Calculated properties

When Ta₂HfSiC₄ (P3m1, trigonal) is calculated with TM, the formation energy is -0.04 eV atom⁻¹.
When Ag3HfRh8 (P3m1) is calculated with r2SCAN, the formation energy is -0.05 eV atom⁻¹.
When Fe₂TeS₆ (P4₂/mnm, tetragonal) (at 10 GPa) is calculated with r2SCAN, the magnetic moment per atom is 0.41 Bohr magnetons per atom.
When Y₄Pt₃Ga (Pmm2, orthorhombic) (+2% biaxial strain in the (001) plane) is calculated with HSE06, the volume per atom is 23.0 Å³/atom.
We ran DD-r2SCANH on Rb₅AgO₂Se (P4/mmm, tetragonal) and found that its theoretical minimum vertical band gap is 3.692 eV.
When CoNiW₂P₄ (P3̄m1, trigonal) is calculated with LDA, the mean density of states in a window of roughly ±0.2 eV centred on E_F is 0.331 states/eV per atom.
When SrRuO3 (phase not stated) is measured, the band gap is 0 eV (metallic, no gap). We ran SCAN+rVV10 on SRO (P2₁/m, monoclinic) and found that its theoretical bandgap is 0.80 eV.
When TiPd₂Co (P4/mmm, tetragonal) (on the lattice of HfPd2Co) is calculated with PBEsol, the average nearest-neighbour interatomic distance is 2.711 Å and the average nearest-neighbor distance at the 12-coordinate Ti site is 2.732 Å.
When CaSc₂FeO₆ (R3̄, rhombohedral) is calculated with HSE06, the density is 3.987 g/cm3, the average nearest-neighbour interatomic distance is 1.972 Å, the cell length a is 5.500 Å, the unit-cell edge length c is 13.44 Å and the average nearest-neighbor distance at the 6-coordinate Ca site is 2.320 Å.
When In₅AlAs₃Sb₃ (Amm2, orthorhombic) is calculated with HSE03, the mean density of states in a window of roughly ±0.4 eV centred on E_F is 0.299 states/eV per atom.
We ran LDA on B1 rubidium fluoride and found that its electron effective mass m* is 0.44 mₑ.
When Ag2HgSiS3Se (Cm) is calculated with PBEsol, the formation energy is -0.32 eV atom⁻¹.